{"compound": "ScNdO3", "space_group": "Pnma, No. 62", "method": "r²SCAN", "bulk modulus B0 [GPa]": 174}
{"compound": "Rh3P2", "space_group": "P-4m2", "method": "r²SCAN+rVV10", "bulk modulus B0 [GPa]": 231}
{"compound": "GdTe2", "space_group": "Immm, No. 71", "method": "r²SCAN", "bulk modulus B0 [GPa]": 46}
{"compound": "In2Te2Se", "space_group": "Cc, No. 9", "method": "r²SCAN", "bulk modulus B0 [GPa]": 20}